First-principles data

We ran r²SCAN on the Mössbauer signal from 197Au nuclei in rhombohedral Au6Ba2PdSi in R-3m, #166 and found that its nuclear quadrupole splitting of Au is -3.19 mm/s, its electric field gradient V_zz at Au is -30.1 ×10²¹ V/m² and its EFG asymmetry parameter η at the Au site is 0.06. We ran r²SCAN on the Mössbauer signal from 193Ir nuclei in monoclinic IrNb6Ru5 in Cm, #8 and found that its nuclear quadrupole splitting of Ir is -1.33 mm/s, its electric field gradient V_zz at Ir is -8.43 ×10²¹ V/m² and its EFG asymmetry parameter η at the Ir site is 0.40. We ran r²SCAN on the Mössbauer signal from 193Ir nuclei in orthorhombic AlGa2Hf3Ir2Ni in Amm2, #38 and found that its nuclear quadrupole splitting of Ir is 6.65 mm/s, its electric field gradient V_zz at Ir is 42.8 ×10²¹ V/m² and its EFG asymmetry parameter η at the Ir site is 0.20. When the 193Ir Mössbauer spectrum of Ca2IrGa in R3m is calculated with r²SCAN+rVV10, the nuclear quadrupole splitting of Ir is 2.26 mm/s, the electric field gradient V_zz at Ir is 14.6 ×10²¹ V/m² and the EFG asymmetry parameter η at the Ir site is 0.00. When the Mössbauer signal from 197Au nuclei in tetragonal AuGa2Sc3 in P4/mmm, #123 is calculated with r²SCAN, the nuclear quadrupole splitting of Au is -0.12 mm/s, the electric field gradient V_zz at Au is -1.14 ×10²¹ V/m² and the EFG asymmetry parameter η at the Au site is 0.00. We ran r²SCAN+rVV10 on the 197Au Mössbauer spectrum of BaAuF in Cmcm and found that its nuclear quadrupole splitting of Au is 2.63 mm/s, its electric field gradient V_zz at Au is 23.3 ×10²¹ V/m² and its EFG asymmetry parameter η at the Au site is 0.62. We ran r²SCAN on the 197Au Mössbauer spectrum of BaAu4In2 in I4/mcm and found that its nuclear quadrupole splitting of Au is -1.68 mm/s, its electric field gradient V_zz at Au is -14.1 ×10²¹ V/m² and its EFG asymmetry parameter η at the Au site is 0.88. We ran r²SCAN on the Mössbauer signal from 193Ir nuclei in rhombohedral AuIrLa6Ru2 in R3, #146 and found that its nuclear quadrupole splitting of Ir is -1.37 mm/s, its electric field gradient V_zz at Ir is -8.89 ×10²¹ V/m² and its EFG asymmetry parameter η at the Ir site is 0.00. We ran r²SCAN on the Mössbauer signal from 197Au nuclei in triclinic AuO6V2 in P-1, #2 and found that its nuclear quadrupole splitting of Au is 0.93 mm/s, its electric field gradient V_zz at Au is 8.33 ×10²¹ V/m² and its EFG asymmetry parameter η at the Au site is 0.57. When the Mössbauer signal from 197Au nuclei in cubic Au3Ba2Sr2 in I2_13, #199 is calculated with r²SCAN, the nuclear quadrupole splitting of Au is 2.15 mm/s, the electric field gradient V_zz at Au is 17.7 ×10²¹ V/m² and the EFG asymmetry parameter η at the Au site is 0.95. We ran r²SCAN on the Mössbauer signal from 197Au nuclei in tetragonal AuRu3Y4 in P4/mmm, #123 and found that its nuclear quadrupole splitting of Au is 0.37 mm/s, its electric field gradient V_zz at Au is 3.51 ×10²¹ V/m² and its EFG asymmetry parameter η at the Au site is 0.00. We ran r²SCAN on the Mössbauer signal from 193Ir nuclei in rhombohedral IrSc3Zn8 in R3m, #160 and found that its nuclear quadrupole splitting of Ir is 0.21 mm/s, its electric field gradient V_zz at Ir is 1.33 ×10²¹ V/m² and its EFG asymmetry parameter η at the Ir site is 0.00.